First-principles data

one gallium atom on an unsupported 1T-HfSe2 monolayer with two selenium vacancies, one on each side, at the closest possible distance was studied in rev-vdW-DF2 on r2SCAN+rVV10 geometries (remark: the same calculation in r2SCAN+rVV10 missed its lab check; may not be converged; the empty opening is metastable), where its energy relative to the free atom (at the transition state for passing through) equals -2.16 eV and its energy relative to an adatom on the pristine sheet (at the transition state for passing through) equals 0.09 eV.
GaAlAs2 (P-4m2) doped with cadmium to 6.8×10²⁰ cm⁻³ (6.25% of the gallium sites) (non-SOC calculation, ordered alloy host at its undoped r2SCAN lattice constants, periodic neutral impurity array) was studied in DFT (r2SCAN) (remark: not checked against measurements), where its number of free holes per dopant equals 1.
Within DD-r2SCAN, the N_O-Y_Hf complex in ordered Hf0.5Zr0.5O2 (space group Pc, monoclinic) (alloy with ordered site occupancies, energetically preferred defect structure taken separately for each charge) (remark: its two charges lie on unlike sites or axes; not checked against measurements) is found to have a transition level above valence band (+3/+2) of 1.73 eV, a pressure coefficient of the transition level's height above the valence band (+3/+2) of -16 meV/GPa and a pressure coefficient of the transition level's depth below the conduction band (+3/+2) of 29 meV/GPa.
The F_O-V_Zr complex in zircon-type ZrSiO4 (charge -3, atom: F with 1 Si at 1.62 Å and 1 Zr at 2.42 Å, part of the defect) was studied in HSE06 ΔSCF on r2SCAN geometries (remark: such values missed their lab check, which had only other elements), where its core-level F 1s binding-energy shift (relative to F on O's site at charge +1) equals -2.11 eV.